Calculated properties

## TaBP2O9 [P2/c]
HSE06 results
calculated VBM–CBM gap: 5.52 eV

## CsSnBi [C2221], (100)-oriented surface
r²SCAN results
surface energy σ: 0.16 J/m^2

## MgZr3N4 [Pm-3m], (100)-oriented surface
PBEsol results
surface energy σ: 1.51 J/m^2

## Ca3Al4 [Immm]
r2SCAN+rVV10 results
crystal density: 2.16 g cm⁻³
formation energy with respect to competing phases: 56 meV per atom
atomisation energy per atom: 3.37 eV/atom
density of states at the Fermi level: 0.43 per eV per atom

## Sr5As4 [Cmce]
r2SCAN+rVV10 results
net magnetization: 0.00 Bohr magnetons per atom

## Sr6La2Al4O15 [C2]
HSE06 results
calculated minimum vertical gap between the valence and conduction bands: 5.56 eV
crystal density: 4.62 g cm⁻³
formation energy with respect to competing phases: 39 meV per atom

## CoAlSe3 [R3m]
r2SCAN+rVV10 results
crystal density: 5.18 g cm⁻³
formation energy with respect to competing phases: 78 meV per atom
atomisation energy per atom: 3.96 eV/atom

## TaReMnB2 [P4/mbm]
r²SCAN results
crystal density: 13.63 g cm⁻³
formation energy with respect to competing phases: 47 meV per atom
atomisation energy per atom: 6.70 eV/atom
density of states at the Fermi level: 0.32 per eV per atom